Simulation summary

Crystal; Space group; Case; Theory; Remark; Pressure derivative of the migration barrier, dE_m/dP [Å^3]
o-HfO2; Pca21; interstitial Ag (Ag_i) diffusion, path: the lowest for long-range travel along one line, charge 0; HSE06; "a rival form or path lies close; not checked against measurements"; 2.8